Calculated properties

LAK on r2SCAN geometries predicts that the nearest metal to an H on metal at interstitial H (charge -1) in a-InGaZnO$_4$ (remark: such values missed their lab check; a learned potential made the glass; some sites include a lasting rearrangement of the glass; most sites probably have a lower form) has a size of the quadrupole coupling C_Q of ⁶⁷Zn (mean over 30 sites where that is Zn) of 20.1 MHz, a size of the quadrupole coupling C_Q of ⁶⁷Zn (lowest of 30 sites where that is Zn) of 10.0 MHz, a size of the quadrupole coupling C_Q of ⁶⁷Zn (highest of 30 sites where that is Zn) of 35.9 MHz, a scatter (1σ) of the size of the quadrupole coupling C_Q of ⁶⁷Zn (over 30 sites where that is Zn) of 6.7 MHz, a size of the quadrupole coupling C_Q of ⁶⁷Zn (mean over the 18 sites where it's bonded to 3 O and 1 H) of 21.7 MHz and a size of the quadrupole coupling C_Q of ⁶⁷Zn (mean over the 12 sites where it's bonded to 4 O and 1 H) of 17.8 MHz.

HSE06 on r2SCAN geometries gives a metal with a share of the trapped electrons at an O vacancy holding one H (charge -1; with two electrons trapped on metals) in amorphous ternary oxide containing indium and zinc in a mole ratio of 1 to 3 (remark: such values missed their lab check; a learned potential made the glass; most sites may ionize in a larger cell; some sites include a lasting rearrangement of the glass; most sites are probably less stable than at charge +1) a size of the quadrupole coupling C_Q of ⁶⁷Zn (mean over 10 sites where that is Zn) of 28.9 MHz, a size of the quadrupole coupling C_Q of ⁶⁷Zn (lowest of 10 sites where that is Zn) of 15.5 MHz, a size of the quadrupole coupling C_Q of ⁶⁷Zn (highest of 10 sites where that is Zn) of 45.6 MHz, a scatter (1σ) of the size of the quadrupole coupling C_Q of ⁶⁷Zn (over 10 sites where that is Zn) of 11.4 MHz, a size of the quadrupole coupling C_Q of ⁶⁷Zn (mean over the 4 sites where it's bonded to 2 O) of 41.2 MHz and a size of the quadrupole coupling C_Q of ⁶⁷Zn (mean over the 6 sites where it's bonded to 3 O) of 20.6 MHz.

r²SCAN gives a metal with a share of the trapped electrons at an O vacancy holding one H (charge -1; with two electrons trapped on metals) in amorphous ternary oxide containing gallium and zinc in a mole ratio of 1 to 5 (remark: such values missed their lab check; a learned potential made the glass; some sites may ionize in a larger cell; most sites are probably less stable than at charge +1) a size of the quadrupole coupling C_Q of ⁶⁷Zn (mean over 9 sites where that is Zn) of 25.1 MHz, a size of the quadrupole coupling C_Q of ⁶⁷Zn (lowest of 9 sites where that is Zn) of 9.7 MHz, a size of the quadrupole coupling C_Q of ⁶⁷Zn (highest of 9 sites where that is Zn) of 46.7 MHz and a scatter (1σ) of the size of the quadrupole coupling C_Q of ⁶⁷Zn (over 9 sites where that is Zn) of 13.7 MHz.

HSE06 on r2SCAN geometries predicts that the metal atom (of those within 4 Å) whose 1s level changes most at an O vacancy (charge +2) in amorphous In-Ga-Zn oxide (In:Ga:Zn = 5:1:6) (remark: such values missed their lab check; a learned potential made the glass; some sites include a lasting rearrangement of the glass) has a size of the quadrupole coupling C_Q of ⁶⁷Zn (mean over 8 sites where that is Zn) of 31.5 MHz, a size of the quadrupole coupling C_Q of ⁶⁷Zn (lowest of 8 sites where that is Zn) of 16.2 MHz, a size of the quadrupole coupling C_Q of ⁶⁷Zn (highest of 8 sites where that is Zn) of 52.0 MHz and a scatter (1σ) of the size of the quadrupole coupling C_Q of ⁶⁷Zn (over 8 sites where that is Zn) of 14.2 MHz.